Calculations on TaW2Sn (space group Ama2) with SevenNet-0 (machine-learned potential) yield a volume per atom of 17 Å^3/atom. Calculations on CoPd7 (space group Fm-3m) with HSE12 yield a volume per atom of 15 Å^3/atom.